First-principles data

When the (100) surface of Au3Cu7 [C2/m] (19.9 Å film) is calculated with HSE, the theoretical Eg is 0.00 eV.

When the monoclinic aluminum niobate (010) surface [C2/c] (thickness t = 10.1 Å) is calculated with HSE, the theoretical Eg is 4.48 eV.